[DFT-r2SCAN] monoclinic As1 O6 Pr3 (No. 7), treated as non-magnetic: mass density = 6.16 g/cc
[DFT-r2SCAN] monoclinic Mg1 O6 Ti8 (No. 10): elastic shear modulus = 113 GPa, E = 276 GPa